DFT results

r2SCAN+rVV10 shifted to the HSE06 gap run on C9H12N4S [P-1] finished: refractive index at 589 nm in a direction 19° from the a axis = 1.60, principal index of refraction at λ = 589 nm with vibration direction 43° from c = 1.99, n(589 nm) at 47° from the b axis = 2.33